Calculated properties

Q: What does DFT (r2SCAN) give for CoSnAs in P2₁/c?
A: The reflectivity at 450 nm is 56 %, the reflectivity at 550 nm is 54 %, the reflectivity at 633 nm is 56 % and the reflectivity at 650 nm is 56 %.

Task: estimate the DFT (r2SCAN) result for La2PdCuSi2 in P-6m2.
Answer: reflectivity at 450 nm 38 %, reflectivity at 550 nm 31 %, reflectivity at 633 nm 53 % and reflectivity at 650 nm 56 %

Task: estimate the DFT (r2SCAN) result for Ir₆InB₅ in C2/m.
Answer: reflectivity at 450 nm 47 %, reflectivity at 550 nm 50 %, reflectivity at 633 nm 51 % and reflectivity at 650 nm 51 %

Q: What does DFT (r2SCAN) give for TaCuAu in P6̄m2?
A: The reflectivity at 450 nm is 60 %, the reflectivity at 550 nm is 64 %, the reflectivity at 633 nm is 64 % and the reflectivity at 650 nm is 64 %.